compound	space group	system	method	remark	result
the aqueous cleavage of the Si-N bond of Si(NH2)2F-NHSiH3 (a cluster model of silicon nitride) by HF with HCl	-	3 further explicit waters, etchant at 1 mol/L, its parts already together, associative path	ωB97M-V/C-PCM//B3LYP-D4	this method missed its lab check; the change with temperature is unreliable; probably overstates the barrier, as another protonated group would leave first; ωB97M-V's Si-N barriers are far below those from measured etch rates	base-10 logarithm of the per-bond Eyring rate in s⁻¹ at 80 °C and a pre-associated etchant concentration of 1 mol L⁻¹ 8.9
reaction Al(N(CH3)2)3Cl* → Al(N(CH3)2)2Cl* + N(CH3)2* on Al-terminated γ-TiAl(110)	-	-	rev-vdW-DF2	this method puts whole depositions too far uphill	reaction energy at infinite separation of the adsorbed species -0.56 eV
adatom of titanium on the C49 TiSi2(010) surface whose outermost layer is silicon	-	ideal bulk truncation, energetically most favorable termination	r²SCAN	not checked against measurements; its lowest form is Si vacancy plus Ti on Si's site plus 2 × Si adatom; a lower path may exist; this ideal face wouldn't be stable in equilibrium	harmonic TST attempt frequency for the [100] hop 16 THz; magnitude of the imaginary phonon frequency at the diffusion saddle point, along [100] 1.1 THz
bare Cu(111) vs. methylated amorphous SiO2 standing in for SiOCH, σ(Si-CH3) = 2.8 nm⁻², σ(OH) = 1.4 nm⁻²	-	initial uptake of isopropoxodimethylaluminium with no inhibitor, precursor pressure at the surface 10 Pa	transition-state theory on optB88-vdW//r²SCAN+rVV10 (no better than guessing on published processes)	r2SCAN+rVV10 missed its lab check on sticking probabilities; first steps on ideal surfaces, not a film's selectivity; one patch of a glass that a learned potential made; the slab may have a lower form; this approach missed its lab check on selectivity; uptake on Cu(111) may be too high; uptake on SiOCH may be too high	log10 of the relative uptake rate on Cu(111) versus SiOCH at 150 °C -0.1; log10 of the relative uptake rate on Cu(111) versus SiOCH at 250 °C -0.6
gas-phase ligand-exchange reaction BBr3 + SiH2Cl2 → BBr2Cl + SiH2BrCl	-	-	ωB97X-D3(BJ)	-	entropy change from separated reactants to the transition state on the singlet potential energy surface at 298 K and 1 bar -171.6 J/(mol K); ZPE contribution to ΔH‡ relative to the separated reactants on the singlet surface 2.5 kJ/mol
InAl7N8	Cm, #8	substitutional sodium impurity at the aluminum site (Na(Al)), ordered-alloy cell, site 2a, N coordination number 4, mean interatomic distance to these N atoms 1.91 Å	r²SCAN	-	nearest-neighbour distance d_NN of Na (neighbour: N), charge -1 2.21 Å; Δr(Na) from the lattice site, q = -1 0.03 Å; nearest-neighbour distance d_NN of Na (neighbour: N), charge -2 2.20 Å; Δr(Na) from the lattice site, q = -2 0.04 Å
charge-compensated Mg-doped tetragonal Hf0.5Zr0.5O2 (P42/nmc) with Mg on 3.12% of cation sites and vacancies on 1.56% of O sites	-	epitaxial constraint: polar phase (111), biaxial strain -3%, orientation of lowest energy for this phase, 1 SQS, Zr16Hf15MgO63	r²SCAN+rVV10	the tetragonal cell is distorted, and is tetragonal only on average	mean Mg charge state from Bader partitioning, positive for electron loss 1.76 e; mean Hf charge state from Bader partitioning, positive for electron loss 2.72 e; mean Zr charge state from Bader partitioning, positive for electron loss 2.68 e; mean O charge state from Bader partitioning, positive for electron loss -1.36 e
CH4 adsorbed on Ge(100)-(2×1), with one H on each dimer atom	-	coverage 0.78 per nm², intact	RPBE-D3//r²SCAN+rVV10	not checked against measurements	binding energy to the surface (negative if bound) -0.14 eV
tBuNH2 adsorbed on Si(100)-(2×1), with one H on each dimer atom	-	coverage 0.85 × 10¹⁴ cm⁻², molecular state	HSE06-D3//r²SCAN+rVV10	not checked against measurements	binding energy to the surface (negative if bound) -0.35 eV
polar orthorhombic ZrO2 (space group Pca2_1) with 6.25% of the cations replaced by Sc and 3.12% of the anions replaced by F	-	zero stress, single Zr30Sc2O62F2 SQS, homogeneous polarization switching via the tetragonal phase	HSE06 on r²SCAN+rVV10 geometries	-	theoretical VBM–CBM gap (at the transition state) 5.80 eV
scandium-doped wurtzite AlN (8.33% of cation sites)	-	film orientation (0001), biaxial strain +1%, one Al44Sc4N48 SQS, switching path: uniform, via layered hexagonal	HSE06 on r²SCAN+rVV10 geometries	-	theoretical VBM–CBM gap (at the transition state) 3.87 eV
TaN	P-6m2, #187	free-standing (0001) nanofilm (thickness 0.43 nm), 3 atomic layers, Ta-terminated on both sides, T = 300 K, transport along [1-100]	PBEsol + non-self-consistent spin-orbit coupling on rescaled r²SCAN geometries	not checked against measurements; functionals differ widely on its moments	ballistic-limit G/W (chemical potential shift Δμ = -0.2 eV) 10.0 G₀/nm; ballistic-limit G/W (chemical potential shift Δμ = -0.1 eV) 9.53 G₀/nm; ballistic-limit G/W (chemical potential shift Δμ = +0.1 eV) 6.52 G₀/nm; ballistic-limit G/W (chemical potential shift Δμ = +0.2 eV) 3.78 G₀/nm
NiCl2(10-14)	-	reaction Ni* + Cl* + C2H6(g) → Ni(C2H5)* + HCl(g) at a top Ni atom (originally bonded to 5 Cl), 1.44 nm² cell	r²SCAN+rVV10	not checked against measurements; another spin state is close in energy	reaction energy ΔE for taking up the ligand 2.47 eV
InGaZnO4 (amorphous, quench rate = 270 K/ps)	-	Ga atom (neighbours O at 1.84, 1.86, 2.09 and 2.16 Å; H at 1.66 Å; nearest metal In at 3.03 Å; 1.66 Å from the defect) at an O vacancy holding one H (charge +1; as H on metal; the missing O was bonded to 2 In and 1 Ga; nearest metals Ga at 1.9 Å, In at 2.3 Å, In at 2.6 Å, Zn at 2.8 Å and In at 3.1 Å)	r²SCAN ΔSCF	not checked against measurements; a learned potential made the glass; without the cell's charged background, about 0.2 eV higher per unit of positive charge	Ga 2p core-level binding energy shift relative to the Ga average in the defect-free film 0.55 eV
alpha-quartz SiO2	P3221	Zr on Si's site next to interstitial O, charge -1, C1 symmetry	r²SCAN	-	O–Si bond length at the defect 1.795 Å; net spin magnetic moment 1 μ_B
Rh_Al at the asymmetric Σ75 (3 -4 0)/(2 -11 10) GB (θ = 52.2°) in CsCl-structured RhAl	-	lowest-energy configuration found, 3.01 antisites/nm²	RPBE	not checked against measurements	avg. segregation energy per anti-site atom (ref. substitutional site in bulk RhAl, negative = attractive) -1.22 eV
interstitial H in amorphous In-Ga oxide (In:Ga = 1:5)	-	charge -1, as a hydroxyl whose O is bonded to Ga at 2.00 Å, In at 2.05 Å, with the next O 1.86 Å from H	r²SCAN	a learned potential made the glass; this method's wavenumbers just missed their lab check	calculated harmonic O-H stretch frequency 3440 cm⁻¹; length of the O–H bond 0.979 Å; q_Bader(H) 0.61 e
FE BaTiO3 (tetragonal, P4mm, (001) orientation) between the Rh-terminated faces of two RhAl(001) electrodes shorted together	-	16 cation planes thick, ending in TiO2 below and BaO above, CsCl-type RhAl strained to fit the film, abrupt single-domain model, polarized toward the top interface	spin-polarized r²SCAN+rVV10 on geometries relaxed without spin	the same calculation in HSE06 missed its lab check; the electrode is strained by up to 5.7%	n-type SBH (polarization away from the interface) 0.32 eV; Φ_n (P pointing toward the interface) 0.46 eV; E_F − E_V at the interface that the polarisation points away from 1.91 eV; hole Schottky barrier height with polarization pointing toward the interface 1.77 eV
wurtzite-structure AlN containing 16.7 at.% magnesium and 16.7 at.% silicon relative to total cations	-	(0001) thin film under -1% biaxial strain, one quasirandom Al32Mg8Si8N48 supercell	r²SCAN+rVV10	-	ECN of N 3.7; average bond length of N 1.862 Å
the reaction Ti(NH)Cl3* → Ti(HCl)NCl2* on N/Ti-terminated TiN(100)	-	-	RPBE//rev-vdW-DF2	the top lies below the separated reactants or products	intrinsic activation energy of the surface step, from the adsorbed reactant 2.13 eV
P in place of one Al atom 1.1 Å below the Al-terminated Al3Ta(110) surface	-	-	rev-vdW-DF2	-	vertical position of P above the clean surface's outermost atoms -1.09 Å; off-centre displacement of the phosphorus atom 0.04 Å; distance between P and the closest Ta atom 2.59 Å; distance between P and the closest Al atom 2.78 Å; Bader charge of the phosphorus atom -1.36 e; maximum host-atom displacement 0.14 Å
5-layer stack of BN in Ab Ca Bc Ab Ba stacking	-	stacking written from the bottom layer up, anion sites capitalized	rev-vdW-DF2	not checked against measurements	atom-averaged electrostatic potential of layer 2 minus that of layer 1 (counting from the bottom) -108.1 mV; atom-averaged electrostatic potential of layer 3 minus that of layer 2 (counting from the bottom) -140.2 mV; atom-averaged electrostatic potential of layer 4 minus that of layer 3 (counting from the bottom) -139.8 mV; atom-averaged electrostatic potential of layer 5 minus that of layer 4 (counting from the bottom) -30.8 mV
clean Cu(111)	-	(dimethylamino)trimethylsilane adsorbed, A = 0.88 nm², P = 10 Pa	transition-state theory on optB88-vdW//r²SCAN+rVV10	not checked against measurements	log10(equilibrium coverage) of the molecularly adsorbed species at 250 °C, as a fraction of sites and with reactions neglected -6.6
gaseous Ta(NEt)I3⁺	-	doublet, cation of: (ethylimido)triiodotantalum	ωB97X-D3(BJ)	-	lowest Hirshfeld spin population among the iodine atoms 0.02; maximum Hirshfeld spin population on a single I atom 0.19
wurtzite-structure GaN containing 16.7 at.% calcium and 16.7 at.% titanium relative to total cations	-	(0001) thin film under +2% biaxial strain, one quasirandom Ga32Ca8Ti8N48 supercell	r²SCAN	not checked against measurements	k_t² 6.8 %
NH2/NH-terminated amorphous Si3N4 (4.3 NH2/nm², 4.3 NH/nm²)	-	reaction [C2H2N3]* + MoO2Cl2 → Cl* + [C2H2N3]MoO2Cl at a full inhibitor layer of 1,2,4-triazole (bound by triazole + NH2* → C2H2N3* + NH3; 3.4 per nm²), less one molecule per cell,, A = 1.16 nm², P = 10 Pa	transition-state theory on r²SCAN+rVV10	not checked against measurements; its edge-sharing tetrahedra may be unusually reactive; one patch of a glass that a learned potential made; the slab has a lower form; with estimated vibrations	log10 A (s⁻¹), reaction from the adsorbed state, 400 °C 13.2; base-10 logarithm of the unimolecular rate constant from the adsorbed state in s⁻¹ at 400 °C -8.4
I substituting for one Ru atom at a depth of 4.6 Å in Ru(10-10)	-	-	rev-vdW-DF2	-	vertical position of I above the clean surface's outermost atoms -4.55 Å; off-centre displacement of the iodine atom 0.05 Å; distance between I and the closest Ru atom 2.72 Å; Bader charge of the iodine atom 0.12 e; maximum host-atom displacement 0.14 Å
a-In–Ga–Zn–O with cation ratio In:Ga:Zn = 2:2:1	-	O atom (bonded to 1 In and 2 Ga at 1.86 to 2.09 Å), undefected host, quenched structure no. 3	HSE06 on r²SCAN geometries	such values missed their lab check; a learned potential made the glass	¹⁷O QCC (C_Q) 3.04 MHz
a-In–Ga–Zn–O with cation ratio In:Ga:Zn = 2:1:2	-	O atom (bonded to 2 In and 1 Ga at 1.83 to 2.09 Å), undefected host, quenched structure no. 3	r²SCAN	such values missed their lab check; a learned potential made the glass	¹⁷O QCC (C_Q) 5.44 MHz; η (EFG) 0.29
IrAl	Pm-3m	Cl on Al's site	PBEsol + defect scattering theory	not checked against measurements; may not be converged with the cell's size; spin-orbit coupling would change it	Δρ_0/c in the dilute limit 18.7 μΩ cm per at.%
non-polar orthorhombic (Pbcn) HfO2 where Mo fills 12.5% and charge-compensating vacancies fill 6.25% of the cation sites	-	cell and ions relaxed to zero stress, single Hf26Mo4O64 SQS cell	HSE06 on r²SCAN+rVV10 geometries	not checked against measurements	total energy relative to the ferroelectric orthorhombic phase (Pca21) -48.3 meV per formula unit
Cl on O's site in amorphous Ga-Zn oxide (Ga:Zn = 5:1)	-	at an O site originally bonded to Ga at 1.90 Å, Ga at 1.92 Å, Zn at 2.01 Å, Zn at 2.12 Å, Fermi level at the conduction band minimum, against ½Cl2 and ½O2	DD-PBE0	a learned potential made the glass; not checked against measurements; one site in one model	charged-state formation energy (q = +1) 3.94 eV; charged-state formation energy (q = -1) 3.16 eV